Task: estimate the r2SCAN with the gap of HSE06, with independent particles result for carborundum [No. 164].
Answer: film extinction coefficient at 532 nm 0.00 and n (film, λ = 532 nm) 2.64

Q: What does r2SCAN with the gap of HSE06, with independent particles give for SrHg3Ti4O12 [No. 148]?
A: The film extinction coefficient at 532 nm is 0.00 and the n (film, λ = 532 nm) is 2.57.

Q: What does r2SCAN with the gap of HSE06, with independent particles give for polonium(IV) oxide [No. 61]?
A: The film extinction coefficient at 532 nm is 0.00 and the n (film, λ = 532 nm) is 2.55.

Task: estimate the r2SCAN with the gap of HSE06, with independent particles result for Ti2GeO6 [No. 136].
Answer: film extinction coefficient at 532 nm 0.00 and n (film, λ = 532 nm) 2.39

Task: estimate the r2SCAN with the gap of HSE06, with independent particles result for Tl2Ta4O11 [No. 15].
Answer: film extinction coefficient at 532 nm 0.00 and n (film, λ = 532 nm) 2.50

Q: What does r2SCAN with the gap of HSE06, with independent particles give for TiSi3C4 [P3m1]?
A: The film extinction coefficient at 532 nm is 0.00 and the n (film, λ = 532 nm) is 3.73.

Task: estimate the r2SCAN with the gap of HSE06, with independent particles result for K2NiF4-type distrontium titanate.
Answer: film extinction coefficient at 532 nm 0.00 and n (film, λ = 532 nm) 2.13

Task: estimate the r2SCAN with the gap of HSE06, with independent particles result for ordered LaZr0.5Ti0.5O2N [No. 7].
Answer: film extinction coefficient at 532 nm 0.00 and n (film, λ = 532 nm) 2.61

Q: What does r2SCAN with the gap of HSE06, with independent particles give for SrLaTiN3 [P4/nmm]?
A: The film extinction coefficient at 532 nm is 0.39 and the n (film, λ = 532 nm) is 3.00.

Task: estimate the r2SCAN with the gap of HSE06, with independent particles result for LaThGe2MoN7 [No. 35].
Answer: film extinction coefficient at 532 nm 0.00 and n (film, λ = 532 nm) 2.73

Task: estimate the r2SCAN with the gap of HSE06, with independent particles result for BaCaMgTe3 [No. 62].
Answer: film extinction coefficient at 532 nm 0.00 and n (film, λ = 532 nm) 2.66

Q: What does r2SCAN with the gap of HSE06, with independent particles give for zincblende beryllium telluride?
A: The film extinction coefficient at 532 nm is 0.00 and the n (film, λ = 532 nm) is 2.76.

Task: estimate the r2SCAN with the gap of HSE06, with independent particles result for Pb2Ti3SnW3O18 [P-1].
Answer: film extinction coefficient at 532 nm 0.00 and n (film, λ = 532 nm) 2.67

Q: What does r2SCAN with the gap of HSE06, with independent particles give for Th4TiGe4MoN14 [No. 81]?
A: The film extinction coefficient at 532 nm is 0.00 and the n (film, λ = 532 nm) is 2.68.

Q: What does r2SCAN with the gap of HSE06, with independent particles give for ordered LaHf0.5Ti0.5O2N [No. 7]?
A: The film extinction coefficient at 532 nm is 0.00 and the n (film, λ = 532 nm) is 2.57.

Task: estimate the r2SCAN with the gap of HSE06, with independent particles result for ordered Al2Se0.5S2.5 [No. 5].
Answer: film extinction coefficient at 532 nm 0.00 and n (film, λ = 532 nm) 2.72

Task: estimate the r2SCAN with the gap of HSE06, with independent particles result for Ti2NbO5N [No. 14].
Answer: film extinction coefficient at 532 nm 0.00 and n (film, λ = 532 nm) 2.79

Q: What does r2SCAN with the gap of HSE06, with independent particles give for PbTiWO6 [No. 14]?
A: The film extinction coefficient at 532 nm is 0.00 and the n (film, λ = 532 nm) is 2.58.

Task: estimate the r2SCAN with the gap of HSE06, with independent particles result for Tl2TiTa2WO11 [No. 15].
Answer: film extinction coefficient at 532 nm 0.00 and n (film, λ = 532 nm) 2.94

Q: What does r2SCAN with the gap of HSE06, with independent particles give for Al8C5S2 [No. 164]?
A: The film extinction coefficient at 532 nm is 0.00 and the n (film, λ = 532 nm) is 2.54.